Simulation summary

compound & space group & system & functional & result \\
\hline
BC$_{2}$V$_{6}$ & #148 & biaxial ε$_{∥}$ = +0.5%, (0001) plane & DFT (PBEsol) & mean atomic volume 10.9 Å3/atom \\
ZrSnSe4 & P2/m & - & r2SCAN+D3(BJ) & crystallographic density D$_{x}$ 5.582 g/cc; mean nearest-neighbour (NN) spacing 2.688 Å; unit-cell parameter a 6.161 Å; lattice constant b 3.796 Å; lattice constant c 6.692 Å; conventional unit cell angle β 91.85 deg \\